Ag5 Ca1 Mg1 [I-4m2]
functional: PET-OMat-S (machine-learned potential)
volume: 20.4 Å³/atom

F6 Mg2 Sr1 [P-31m], (10-11) slab, slab thickness = 13.6 Å
functional: GAM
remark: doubtful: it includes the strain energy of another functional's geometry
surface energy: 0.52 J/m2

Ag2 Mg1 S4 Ti1 [I-4], substitutional P impurity at the S site, site fraction 1/16
functional: DFT (LDA)
remark: doubtful: the moment doesn't fit the electron count, so bands are partly filled on this k-mesh
net spin moment of the cell: 0.831 μB
largest spin moment on one atom: 0.151 μB

Cl6 K1 Li1 Pd1 [P312], neutral interstitial Ar atom, relative to the pure elements, supercell of 27 atoms
functional: DFT-HSE06
remark: doubtful: it includes the strain energy of another functional's geometry
formation energy: 0.54 eV

Ag1 Zn2 Zr1 [P4/mmm], neutral antisite Zr on the Ag sublattice, 32-atom supercell
functional: DFT-r2SCAN
density of states within about 0.4 eV of the Fermi level: 0.545 states/eV per atom

Cs2 I5 S1 Ta1 [I4mm], substitutional P impurity at the S site, site fraction 1/4
functional: PET-OMat-S+D3(BJ) (machine-learned potential)
substitution energy: 2.73 eV

YTe2 [P4/nmm], (100) surface, 6.6 Å film
functional: optPBE-vdW
density of states within about 0.2 eV of the Fermi level: 0.799 states/eV per atom

Bi1 O1 S2 Sb1 [Cmc21]
functional: DFT-HSE06
onset of strong absorption (10 per μm): 2.562 eV
reflectance at 589 nm: 31.93 %
refractive index at 589 nm: 3.593
extinction coefficient at 589 nm: 0.134
refractive index at 193 nm: 1.498
extinction coefficient at 193 nm: 2.258

Cd1 Mg2 Se2 Te1 [Cmc21], (1 0 0) slab, slab thickness = 13.0 Å
functional: DFT-PBEsol
surface energy: 0.43 J/m2

Mg2ZrTiNi4Bi4 [I-4]
functional: DFT-PBEsol
remark: doubtful: the gap is so narrow that the bands may be inverted
hole mass (harmonic mean over directions): 0.407 m_e

Cu2 Pt1 [I41/amd], (0 0 1) slab, slab thickness = 11.1 Å
functional: DFT-r2SCAN
work function: 5.26 eV

Al1 Ca1 Zn1 [C2/m]
functional: vdW-DF2
density of states within about 0.4 eV of the Fermi level: 0.498 states/eV per atom

Br2 Pt1 Se2 [C2/m], freestanding sheet, 1 layer thick
functional: G0W0+BSE
binding energy of the lowest direct exciton: 0.452 eV
energy of the lowest bright exciton: 1.814 eV

Ba1 K1 O6 Ta2 [Fm-3m], neutral Ta monovacancy, 30-atom supercell
functional: DFT-r2SCAN
density of states within about 0.4 eV of the Fermi level: 0.476 states/eV per atom

C1 Sb2 Sc4 [I4/mmm], neutral interstitial H atom, 35-atom supercell
functional: DFT-HSE06
density of states within about 0.4 eV of the Fermi level: 0.592 states/eV per atom

ScPS4 [P-1], sheet, 2 layers
functional: DFT (LDA)
remark: doubtful: the result may have an error that comes from the set-up or the analysis
mean electron effective mass: 1.13 m_e

A15 V3Sb, substitutional Si impurity at the Sb site, site fraction 1/8
functional: r²SCAN-L
density of states within about 0.4 eV of the Fermi level: 0.911 states/eV per atom

dilithium tungstate-IV, (1 0 0) slab, slab thickness = 9.8 Å
functional: vdW-DF-C09
remark: doubtful: it includes the strain energy of another functional's geometry
surface energy: 0.67 J/m2

Ni9PbGe2 [P-3m1]
functional: PET-OMat-S (machine-learned potential)
shear modulus (Hill average): 70.61 GPa
Young's modulus (Hill average): 186.2 GPa
highest zone-centre vibration of the computed cell: 283.1 cm⁻¹
energy of mixing from Ni3Ge and Ni3Pb in the Pm-3m structure: 31.34 meV/atom
Poisson's ratio (Hill average): 0.319
longitudinal speed of sound in a polycrystal: 5.149 km/s

Co [R-3m], (0001) surface, 22.6 Å film
functional: DFT-r2SCAN
surface energy: 2.26 J/m2
expt.: Co (Fm-3m): mean surface energy = 2.282 J/m² (high temperature, near melting point)

Ca1 Ga1 Pt1 [P-6m2], neutral Pt monovacancy, relative to the pure elements, supercell of 36 atoms
functional: DFT-PBEsol
formation energy: 2.03 eV

As1 Hf2 [P-62m]
functional: HSE12
density of states within about 0.2 eV of the Fermi level: 0.464 states/eV per atom

Mo2 Si8 V1 W1 [Cmm2]
functional: PBEsol+DMFT
largest lasting moment of a d shell in the paramagnet: 0.253 μB
largest instantaneous moment of a d shell: 1.803 μB
mass enhancement of the quasiparticles: 1.151

Ba1 Co4 P8 Sr1 [P4/mmm]
functional: DFT (LDA)
density of states within about 0.4 eV of the Fermi level: 0.584 states/eV per atom

Al3 Mo1 Ru4 [I4/mmm]
functional: MACE-MPA-0 (machine-learned potential)
shear modulus (Hill average): 128.4 GPa
Young's modulus (Hill average): 329.2 GPa
elastic constant C11: 438.8 GPa
elastic constant C12: 160.3 GPa
elastic constant C13: 168.0 GPa
elastic constant C33: 396.5 GPa

Al1 Ba2 In7 [C222], substitutional Hg impurity at the In site (site 1 of 5), site fraction 1/21
functional: BLYP
density of states within about 0.4 eV of the Fermi level: 0.312 states/eV per atom

BaPt4Si4, (100) film, about 13 Å thick (on the ordered crystal's own axes), with Cu for the outermost Pt
functional: HISS+SOC
theoretical band gap: 0.00 eV

AgC2N3 [Pnma], Mo substituting for Ag, 1 in 8
functional: PBE0
remark: doubtful: differences from other cells or methods may come from unequal k-meshes, smearings or other settings
largest spin moment on one atom: 2.524 μB

O4 Pu1 Sr1 [R-3m], (11-20) slab, slab thickness = 3.9 Å
functional: DFT-r2SCAN
ionization energy: 4.29 eV

Cu1 In1 Se3 Sr1 [P21/m]
functional: DFT-HSE06
theoretical band gap: 1.11 eV

Hf2Se3 [R-3]
functional: rSCAN
theoretical band gap: 0.00 eV

Al1 N4 Sc1 Y2 [C2/m], (0 1 0) slab, slab thickness = 6.5 Å
functional: DFT-PBEsol
remark: doubtful: the cells may differ in a second way, such as a distortion that only some of them made, so their differences needn't come from the stated change
theoretical band gap: 1.12 eV